First-principles data

Crystal	Case	Functional	Remark	Result
GaN capped with Si3N4 on its polar surfaces	N atom (bonded to 4 Ga at 1.94 to 2.08 Å; 3.1 Å from the defect's centre; 6.0 Å into the GaN from the interface at the N face (000-1) of GaN) at an N vacancy (charge -1; 6.0 Å into the GaN from the interface at the N face (000-1) of GaN) in a stack	r²SCAN ΔSCF on HSE06 geometries	atoms' shifts narrowly missed their lab check; one small model of the interface	core-level N 1s binding-energy shift (relative to the mean line inside the GaN without the defect) -0.45 eV
4H-silicon carbide	P_Si–Be_Si, in its lowest form at each charge	DFT-r2SCAN	not checked against measurements	relaxation volume (charge 0) -3.1 Å³; slope of the formation energy with tensile biaxial strain in the (001) plane (charge 0) 98 meV/%; slope of the formation energy with tensile strain under uniaxial stress along [100] (charge 0, minimum over orientations) 18 meV/%; slope of the formation energy with tensile strain under uniaxial stress along [100] (charge 0, maximum over orientations) 52 meV/%